First-principles data

ZrSn3S7Se (space group R3m, no. 160) by hybrid DFT (HSE06) → calculated energy gap 1.4 eV
RbKLiSb (space group P-6m2, no. 187) by DFT (PBEsol) → calculated energy gap 0.5 eV
Mg2Cd8S6TeSe3 (space group Pm, no. 6), under 4 GPa by GW (G0W0@r2SCAN) → calculated energy gap 2.2 eV
Zr2WRu3Si3 (space group Amm2, no. 38) by DFT (PBEsol) → calculated energy gap 0.0 eV
SrCu4Sn2 (space group I4/mcm), +2.4% biaxial strain in the (001) plane by hybrid DFT (HSE06) → calculated energy gap 0.0 eV
Pb4S3Se (space group Amm2, no. 38) by hybrid DFT (HSE06) → calculated energy gap 1.6 eV
Sn2BiScSe2S3 (space group Cm, no. 8), +3.6% (001) biaxial strain, out-of-plane dimension fixed by GLLB-SC → calculated energy gap 1.3 eV
W2MoS6, sheet by hybrid DFT (HSE06) → calculated energy gap 2.1 eV
CaCo3SiGe3O12 (space group R-3, no. 148) by PBE0 → calculated energy gap 4.6 eV
Co15AgSn4 (space group P4/mmm, no. 123) by HISS → calculated energy gap 0.0 eV
Cd2AuZn3 (space group R-3m) by OFR2 → calculated energy gap 0.0 eV
Te2SeSO8 (space group Cm), -2.4% uniaxial strain along [100] by hybrid DFT (HSE06) → calculated energy gap 4.2 eV
LiNbO3-type ZnPbO3 (space group R3c, no. 161) by hybrid DFT (HSE06) → calculated energy gap 1.1 eV
C10H6Tl2F4N4 (space group C2/m, no. 12), under 4 GPa by HSE06+D3(BJ) → calculated energy gap 3.0 eV
Hf3Pd2Sn3 (space group P-62m) by TM → calculated energy gap 0.0 eV
BiScCl6 (space group R-3, no. 148) by RS-DDH → calculated energy gap 4.6 eV